Computed values

## La2FePt3Ge4 (P-4m2)
r²SCAN results
plasma frequency ω_p: 2.18 eV
rms Fermi velocity ⟨v_F²⟩^(1/2): 2.82 ×10⁵ m/s
product of resistivity and mean free path: 33.7 ×10⁻¹⁶ Ω m²
lowest Drude plasma frequency: 1.32 eV
max. plasma freq.: 2.50 eV
ρλ product along the best axis: 26.2 ×10⁻¹⁶ Ω m²

## Ta2WAu (Cmmm, no. 65)
r²SCAN results
plasma frequency ω_p: 5.44 eV
rms Fermi velocity ⟨v_F²⟩^(1/2): 6.30 ×10⁵ m/s
product of resistivity and mean free path: 11.6 ×10⁻¹⁶ Ω m²
lowest Drude plasma frequency: 3.90 eV
max. plasma freq.: 6.17 eV
ρλ product along the best axis: 9.46 ×10⁻¹⁶ Ω m²

## NaPu5Cl12 (C2/m, no. 12)
r2SCAN+rVV10 results
plasma frequency ω_p: 0.40 eV
rms Fermi velocity ⟨v_F²⟩^(1/2): 0.45 ×10⁵ m/s
product of resistivity and mean free path: 155 ×10⁻¹⁶ Ω m²
lowest Drude plasma frequency: 0.24 eV
max. plasma freq.: 0.52 eV
ρλ product along the best axis: 103 ×10⁻¹⁶ Ω m²

## Sr2Pd4Zn3Ga (P-4m2)
r²SCAN results
plasma frequency ω_p: 4.30 eV
rms Fermi velocity ⟨v_F²⟩^(1/2): 5.67 ×10⁵ m/s
product of resistivity and mean free path: 17.0 ×10⁻¹⁶ Ω m²
lowest Drude plasma frequency: 3.32 eV
max. plasma freq.: 4.72 eV
ρλ product along the best axis: 14.3 ×10⁻¹⁶ Ω m²

## SrCaInGa (F-43m, no. 216)
r²SCAN results
plasma frequency ω_p: 5.08 eV
rms Fermi velocity ⟨v_F²⟩^(1/2): 7.60 ×10⁵ m/s
product of resistivity and mean free path: 15.6 ×10⁻¹⁶ Ω m²

## La2FeSi2 (C2/m, no. 12)
r²SCAN results
plasma frequency ω_p: 1.20 eV
rms Fermi velocity ⟨v_F²⟩^(1/2): 1.60 ×10⁵ m/s
product of resistivity and mean free path: 60.7 ×10⁻¹⁶ Ω m²
lowest Drude plasma frequency: 1.02 eV
max. plasma freq.: 1.39 eV
ρλ product along the best axis: 45.8 ×10⁻¹⁶ Ω m²

## Sc3NiGa3 (C2/m, no. 12)
r²SCAN results
plasma frequency ω_p: 2.82 eV
rms Fermi velocity ⟨v_F²⟩^(1/2): 3.36 ×10⁵ m/s
product of resistivity and mean free path: 22.6 ×10⁻¹⁶ Ω m²
lowest Drude plasma frequency: 1.76 eV
max. plasma freq.: 3.93 eV
ρλ product along the best axis: 12.1 ×10⁻¹⁶ Ω m²

## NiPd3Zn (C2/c)
r²SCAN results
plasma frequency ω_p: 4.71 eV
rms Fermi velocity ⟨v_F²⟩^(1/2): 3.92 ×10⁵ m/s
product of resistivity and mean free path: 12.6 ×10⁻¹⁶ Ω m²
lowest Drude plasma frequency: 4.03 eV
max. plasma freq.: 5.08 eV
ρλ product along the best axis: 11.4 ×10⁻¹⁶ Ω m²

## Ba3Au4Ge2 (C2/m, no. 12)
r²SCAN results
plasma frequency ω_p: 2.47 eV
rms Fermi velocity ⟨v_F²⟩^(1/2): 3.40 ×10⁵ m/s
product of resistivity and mean free path: 34.2 ×10⁻¹⁶ Ω m²
lowest Drude plasma frequency: 0.86 eV
max. plasma freq.: 3.64 eV
ρλ product along the best axis: 16.3 ×10⁻¹⁶ Ω m²

## Au5Ge2 (C2/c, no. 15)
r²SCAN results
plasma frequency ω_p: 4.58 eV
rms Fermi velocity ⟨v_F²⟩^(1/2): 6.62 ×10⁵ m/s
product of resistivity and mean free path: 16.5 ×10⁻¹⁶ Ω m²
lowest Drude plasma frequency: 4.28 eV
max. plasma freq.: 4.94 eV
ρλ product along the best axis: 14.3 ×10⁻¹⁶ Ω m²

## Ti5GaAl2 (I4/mmm, no. 139)
r²SCAN results
plasma frequency ω_p: 3.25 eV
rms Fermi velocity ⟨v_F²⟩^(1/2): 2.70 ×10⁵ m/s
product of resistivity and mean free path: 13.4 ×10⁻¹⁶ Ω m²
lowest Drude plasma frequency: 2.51 eV
max. plasma freq.: 3.57 eV
ρλ product along the best axis: 10.9 ×10⁻¹⁶ Ω m²

## TiNi5P (P4/mmm)
r²SCAN results
plasma frequency ω_p: 2.69 eV
rms Fermi velocity ⟨v_F²⟩^(1/2): 2.60 ×10⁵ m/s
product of resistivity and mean free path: 21.0 ×10⁻¹⁶ Ω m²
lowest Drude plasma frequency: 2.53 eV
max. plasma freq.: 2.77 eV
ρλ product along the best axis: 17.5 ×10⁻¹⁶ Ω m²

## CaLa2Pd (Cmcm)
r²SCAN results
plasma frequency ω_p: 2.45 eV
rms Fermi velocity ⟨v_F²⟩^(1/2): 2.88 ×10⁵ m/s
product of resistivity and mean free path: 25.6 ×10⁻¹⁶ Ω m²
lowest Drude plasma frequency: 2.04 eV
max. plasma freq.: 2.96 eV
ρλ product along the best axis: 18.8 ×10⁻¹⁶ Ω m²

## EuCo9Si2 (I41/amd, no. 141)
r²SCAN results
plasma frequency ω_p: 2.46 eV
rms Fermi velocity ⟨v_F²⟩^(1/2): 1.77 ×10⁵ m/s
product of resistivity and mean free path: 19.8 ×10⁻¹⁶ Ω m²
lowest Drude plasma frequency: 2.40 eV
max. plasma freq.: 2.59 eV
ρλ product along the best axis: 18.8 ×10⁻¹⁶ Ω m²

## Ba2Pd3Ga4Ge (P-4m2, no. 115)
r²SCAN results
plasma frequency ω_p: 3.81 eV
rms Fermi velocity ⟨v_F²⟩^(1/2): 4.71 ×10⁵ m/s
product of resistivity and mean free path: 17.3 ×10⁻¹⁶ Ω m²
lowest Drude plasma frequency: 1.88 eV
max. plasma freq.: 4.47 eV
ρλ product along the best axis: 12.7 ×10⁻¹⁶ Ω m²

## TaCoRh (P63/mmc, no. 194)
r²SCAN results
plasma frequency ω_p: 2.87 eV
rms Fermi velocity ⟨v_F²⟩^(1/2): 3.01 ×10⁵ m/s
product of resistivity and mean free path: 19.7 ×10⁻¹⁶ Ω m²
lowest Drude plasma frequency: 2.51 eV
max. plasma freq.: 3.48 eV
ρλ product along the best axis: 13.4 ×10⁻¹⁶ Ω m²

## Tl3Se2S (Immm)
r2SCAN+rVV10 results
plasma frequency ω_p: 5.19 eV
rms Fermi velocity ⟨v_F²⟩^(1/2): 8.34 ×10⁵ m/s
product of resistivity and mean free path: 16.1 ×10⁻¹⁶ Ω m²
lowest Drude plasma frequency: 3.83 eV
max. plasma freq.: 5.79 eV
ρλ product along the best axis: 13.1 ×10⁻¹⁶ Ω m²

## BaMgAu5Si2 (P4/mmm, no. 123)
r²SCAN results
plasma frequency ω_p: 5.02 eV
rms Fermi velocity ⟨v_F²⟩^(1/2): 8.35 ×10⁵ m/s
product of resistivity and mean free path: 17.0 ×10⁻¹⁶ Ω m²
lowest Drude plasma frequency: 5.00 eV
max. plasma freq.: 5.04 eV
ρλ product along the best axis: 15.6 ×10⁻¹⁶ Ω m²

## Ba4CaSb3O12 (Im-3m, no. 229)
r²SCAN results
plasma frequency ω_p: 2.10 eV
rms Fermi velocity ⟨v_F²⟩^(1/2): 5.03 ×10⁵ m/s
product of resistivity and mean free path: 56.3 ×10⁻¹⁶ Ω m²

## RaGdMn2O5 (P4/mmm, no. 123)
r2SCAN+U results
plasma frequency ω_p: 2.62 eV
rms Fermi velocity ⟨v_F²⟩^(1/2): 6.46 ×10⁵ m/s
product of resistivity and mean free path: 46.3 ×10⁻¹⁶ Ω m²
lowest Drude plasma frequency: 0.02 eV
max. plasma freq.: 3.20 eV
ρλ product along the best axis: 30.9 ×10⁻¹⁶ Ω m²

## Am2O2(SO4) (C2/c, no. 15)
r²SCAN results
plasma frequency ω_p: 0.34 eV
rms Fermi velocity ⟨v_F²⟩^(1/2): 0.76 ×10⁵ m/s
product of resistivity and mean free path: 351 ×10⁻¹⁶ Ω m²
lowest Drude plasma frequency: 0.11 eV
max. plasma freq.: 0.46 eV
ρλ product along the best axis: 194 ×10⁻¹⁶ Ω m²

## Sc6Pb5 (Ibam)
r²SCAN results
plasma frequency ω_p: 1.60 eV
rms Fermi velocity ⟨v_F²⟩^(1/2): 1.90 ×10⁵ m/s
product of resistivity and mean free path: 42.4 ×10⁻¹⁶ Ω m²
lowest Drude plasma frequency: 1.44 eV
max. plasma freq.: 1.74 eV
ρλ product along the best axis: 41.8 ×10⁻¹⁶ Ω m²

## Mg2Au3Ga (P-3m1, no. 164)
r²SCAN results
plasma frequency ω_p: 6.85 eV
rms Fermi velocity ⟨v_F²⟩^(1/2): 10.9 ×10⁵ m/s
product of resistivity and mean free path: 11.9 ×10⁻¹⁶ Ω m²
lowest Drude plasma frequency: 6.18 eV
max. plasma freq.: 7.16 eV
ρλ product along the best axis: 11.0 ×10⁻¹⁶ Ω m²

## Hf3Mn2Co (Pmmm)
r²SCAN results
plasma frequency ω_p: 3.24 eV
rms Fermi velocity ⟨v_F²⟩^(1/2): 3.28 ×10⁵ m/s
product of resistivity and mean free path: 16.7 ×10⁻¹⁶ Ω m²
lowest Drude plasma frequency: 2.80 eV
max. plasma freq.: 3.55 eV
ρλ product along the best axis: 13.6 ×10⁻¹⁶ Ω m²